Task: estimate the r²SCAN+rVV10 result for the band of the O-H stretch of weakly hydrogen-bonded OH bonded to Si (one mode per cell) at the reacting site before the step O-H* + O-HfI3* → (O)2HfI2* + HI (earlier: HfI4 binds at O-H and loses I as HI) on a-SiO₂ terminated by OH at an areal density of 4.1 nm⁻² (simulation cell of 1.5 nm²) (remark: not checked against measurements; one small patch, and a learned potential made the glass).
Answer: infrared intensity (per cell, field normal to the surface) 140 km/mol

Task: estimate the DFT-PBEsol result for the band of the wag of NH2 bonded to Hf and Si (the lower in wavenumber of 2 such; one mode per cell) at the reacting site after the step N-H* + N-HfCl3* → (N)2HfCl2* + HCl (earlier: HfCl4 binds at N-H and loses Cl as HCl) on β-Si3N4(0001) with 6.0 NH2 and 6.0 NH per nm² (1.5 nm² cell) (remark: not checked against measurements; another conformer than in r2SCAN+rVV10; the product may have lower forms; less sure, as it couples to atoms that were held).
Answer: infrared intensity (per cell, field normal to the surface) 8.3 km/mol

Task: estimate the rev-vdW-DF2 result for the band of the symmetric Cu-N stretch of N bonded to two C and two Cu (mixed with the motion of the slab's own bonds; one mode per cell) at the reacting site after the step SiMe3(NMe2) → SiMe3* + NMe2* on Cu(100) with no preadsorbed species (simulation cell of 1.0 nm²) (remark: not checked against measurements; the product may have lower forms).
Answer: infrared intensity (per cell, field normal to the surface) 1.2 km/mol

Q: What does rev-vdW-DF2 give for the band of the Mo-F stretch of F bonded to Al and Mo (mixed with the Al-F stretch of F bonded to Al and Mo; the highest in wavenumber of 3 such; one mode per cell) at the reacting site after the step MoF6 → MoF5* + F* on Al(111) with no preadsorbed species (simulation cell of 1.1 nm²) (remark: not checked against measurements; the product may have lower forms)?
A: The infrared intensity (per cell, field normal to the surface) is 0.0 km/mol.

Task: estimate the DFT-PBEsol result for the band of the antisymmetric Si-H stretch of SiH2 bonded to two Ge (one mode per cell) at the reacting site before the step SiH2* → SiH* + H* (bridging neighbouring atoms of two dimers in one row (Ge and Ge)) on Si(001)-(2×1) with its outermost layer of Ge, otherwise bare (simulation cell of 2.4 nm²) (remark: not checked against measurements).
Answer: infrared intensity (per cell, field normal to the surface) 40 km/mol

Task: estimate the rev-vdW-DF2 result for the band of the S-C stretch of CH2 bonded to C and S (one mode per cell) at the reacting site after the step EtSH → SEt* + H* (EtSH dissociates at a bond to H) on bare Co(0001) (0.8 nm² cell) (remark: not checked against measurements; the product may have lower forms).
Answer: infrared intensity (per cell, field normal to the surface) 0.0 km/mol

Task: estimate the r²SCAN+rVV10 result for the band of the Ga-O stretch of O bonded to Ga and Si (mixed with the antisymmetric Si-Cl stretch of Cl bonded to Si; Si-Cl stretch of Cl bonded to Si; one mode per cell) at the reacting site after the step O-H* + Si2Cl6 → O-Si(SiCl3)Cl2* + HCl (SiCl3 = trichlorosilyl) on a-InGaZnO₄ terminated by OH at an areal density of 6.9 nm⁻² (simulation cell of 1.2 nm²) (remark: not checked against measurements; one small patch, and a learned potential made the glass; the product may have lower forms).
Answer: infrared intensity (per cell, field normal to the surface) 110 km/mol

Task: estimate the r²SCAN+rVV10 result for the band of the bend of OH bonded to two Hf (the higher in wavenumber of 2 such; one mode per cell) at the reacting site before the step O-H* + O-MoO2Cl* → (O)2MoO2* + HCl (earlier: MoO2Cl2 binds at O-H and loses Cl as HCl) on HfO₂(001) (monoclinic, hydroxylated, 7.6 bridging OH/nm²) (simulation cell of 1.1 nm²) (remark: not checked against measurements).
Answer: infrared intensity (per cell, field normal to the surface) 0.1 km/mol

Q: What does DFT-PBEsol give for the band of the antisymmetric W-F stretch of F bonded to Ru and W (the lower in wavenumber of 2 such; one mode per cell) at the reacting site before the step WF5* → WF4* + F* (earlier: WF6 dissociates at its bond to F) on Ru(0001) with no preadsorbed species (simulation cell of 1.0 nm²) (remark: not checked against measurements)?
A: The infrared intensity (per cell, field normal to the surface) is 0.1 km/mol.

Q: What does rev-vdW-DF2 give for the band of the rock of CH3 bonded to N (mixed with the rock of CH3 bonded to C; the higher in wavenumber of 2 such; 3 modes per cell) at the reacting site after the step Si-H* + Hf(NEtMe)4 → Si-Hf(NEtMe)3* + HNEtMe on Si0.5Ge0.5(100)-(2×1), with one H on each dimer atom (1.2 nm² cell) (remark: not checked against measurements; one random arrangement of the alloy; the product may have lower forms)?
A: The infrared intensity (per cell, field normal to the surface) is 12 km/mol.

Task: estimate the r²SCAN+rVV10 result for the band of the antisymmetric C-H stretch of CH3 bonded to Si (6 modes per cell) at the reacting site after the step O-H* + SiMe3(NMe2) → O-SiMe3* + HNMe2 on (110) face of GaAs whose topmost Ga atoms each carry one OH and whose topmost As atoms each carry one H (simulation cell of 1.4 nm²) (remark: not checked against measurements; the product may have lower forms).
Answer: infrared intensity (per cell, field normal to the surface) 31 km/mol

Q: What does rev-vdW-DF2 give for the band of the Hf-Cl stretch of Cl bonded to Hf (mixed with the antisymmetric Zn-O stretch of O bonded to Hf and three Zn; one mode per cell) at the reacting site after the step HfCl4 → HfCl3* + Cl* on clean wurtzite ZnO(101̄0) (simulation cell of 1.3 nm²) (remark: not checked against measurements; the product may have lower forms; less sure, as it couples to atoms that were held)?
A: The infrared intensity (per cell, field normal to the surface) is 8.5 km/mol.

Task: estimate the DFT-PBEsol result for the band of the antisymmetric deformation of CH3 bonded to Si (2 modes per cell) at the reacting site before the step Cl* + SiMe3* → SiMe3Cl (earlier: SiMe3Cl dissociates at its bond to Cl) on Mo(110) with no preadsorbed species (simulation cell of 1.1 nm²) (remark: not checked against measurements).
Answer: infrared intensity (per cell, field normal to the surface) 0.7 km/mol

Task: estimate the DFT-PBEsol result for the band of the bend of OH bonded to Al (one mode per cell) at the reacting site before the step O-H* + SiMe3(NMe2) → O-SiMe3* + HNMe2 on hydroxylated α-Al₂O₃(11̄02) (4.1 terminal OH/nm², 4.1 bridging OH/nm²) (simulation cell of 1.2 nm²) (remark: not checked against measurements; rough, from few k-points).
Answer: infrared intensity (per cell, summed over both in-plane directions) 150 km/mol

Q: What does rev-vdW-DF2 give for the band of the symmetric C-H stretch of CH3 bonded to O (one mode per cell) at the reacting site before the step OMe* → O* + CH3* (earlier: OMe is adsorbed alone) on Rh(111) with no preadsorbed species (simulation cell of 1.0 nm²) (remark: not checked against measurements)?
A: The infrared intensity (per cell, field normal to the surface) is 20 km/mol.

Q: What does r²SCAN+rVV10 give for the band of the umbrella of CH3 bonded to Si (3 modes per cell) at the reacting site after the step SiMe3(NMe2) → SiMe3* + NMe2* on Ag(111) with no preadsorbed species (simulation cell of 1.2 nm²) (remark: not checked against measurements; the product may have lower forms)?
A: The infrared intensity (per cell, field normal to the surface) is 1.1 km/mol.